formula	symmetry	case	theory	remark	result
trigonal SiO<sub>2</sub>(10-10) with a tetragonal ZrO<sub>2</sub>(100) overlayer	-	-	r²SCAN+rVV10 with HSE06 band edges	-	valence offset (film less substrate) 0.62 eV; conduction offset (film less substrate) -1.55 eV
interface of Ge with Al<sub>0.3125</sub>Ga<sub>0.6875</sub>P<sub>0.625</sub>Sb<sub>0.375</sub> on Ge(110)	-	-	HSE06 + spin-orbit coupling	this method failed a lab check: barrier for electrons	electron barrier from the first layer into the second 0.165 eV
MgIrAl<sub>2</sub>	Cmcm, #63	-	r2SCAN	-	quadrupole coupling size (Ir) 68.8 MHz; highest NQR line (Ir) 38.2 MHz
Fe<sub>2</sub>Zn	I4/mmm, #139	-	r²SCAN + spin-orbit coupling	-	orbital moments (spins along c, Fe) 0.056 μB; orbital moments (spins along c, Zn) -0.002 μB; orbital moments (spins along a, Fe) 0.053 μB; orbital moments (spins along a, Zn) -0.002 μB
Li5AlO4	Pbca	Si on Al's site, in the growth that favours it most	r²SCAN with HSE06 band edges	-	formation energy with Fermi level in mid gap -0.79 eV
Mo<sub>2</sub>CrSi	P4<sub>2</sub>/mmc, #131	-	r2SCAN	The state that began with all its spins parallel has lost its moments, and lies 177 meV per spin above this order in r2SCAN, which is far less than parallel spins do in the model. So its spins don't follow the model, and none of these values can be relied on	Neel temperature 546 K
Nb<sub>2</sub>IrSi<sub>2</sub>	P4/mbm, #127	-	r2SCAN	-	field gradient Vzz (Ir) -0.02 ×10²¹ V/m²; field gradient Vzz (Si) 2.03 ×10²¹ V/m²
Sr<sub>2</sub>Cu(HSeO<sub>3</sub>)<sub>2</sub>(SeO<sub>3</sub>)<sub>2</sub>	P-1, #2	T/K = 300	r2SCAN	-	four phonon percent of heat carrying phonons scattering 6; tunnelling percent of conductivity 12